First-principles data

## Sr4Mg2WTeO12 (P-1)
r2SCAN+rVV10 results
formation energy: -2.87 eV per atom

## Mg3Co2Ga7 (C2/c)
r²SCAN results
formation energy: -0.20 eV per atom

## NiCd2 (Fd-3m)
r²SCAN results
formation energy: 0.04 eV per atom

## Y5Ni8Rh4 (I-4m2)
GGA-PBEsol results
net magnetic moment: 0.00 μB per atom

## Be15Tl2Ge15P32 (P-4)
r2SCANh results
net magnetic moment: 0.00 μB per atom

## Li3Ga4AsTe6 (R3)
r²SCAN results
density: 4.76 g/cm³
energy above competing phases: 26 meV/atom
cohesive energy: 3.00 eV/atom

## Pb4Zr9N6(0001) surface (R-3m)
r²SCAN results
surface energy: 0.10 J/m²

## HfSe3 (Pbcn)
rev-vdW-DF2 results
formation energy: -1.01 eV per atom

## Ir3Se6Br2 (R-3)
r²SCAN results
bulk modulus: 88 GPa

## Sr12GeAs3N4 (Pm)
r²SCAN results
shear modulus: 28 GPa
Young's modulus: 70 GPa

## Nb5Ge2Sb (I4/mcm)
r²SCAN results
density: 8.62 g/cm³
energy above competing phases: 29 meV/atom
cohesive energy: 5.75 eV/atom
states at Fermi level: 0.52 per eV per atom

## Na2Sc24Sb6N21 (P-31m)
r²SCAN results
calculated band gap: 0.00 eV

## Ti3W2C4N (P63mc)
r²SCAN results
density: 9.49 g/cm³
energy above competing phases: 8 meV/atom
cohesive energy: 7.40 eV/atom
states at Fermi level: 0.31 per eV per atom

## ThCN (C2/m)
r²SCAN results
calculated band gap: 1.62 eV

## La12Cu11MnO36 (P-1)
HSE results
calculated band gap: 0.00 eV

## SnGeClF3 (P213)
r2SCAN+rVV10 results
bulk modulus: 25 GPa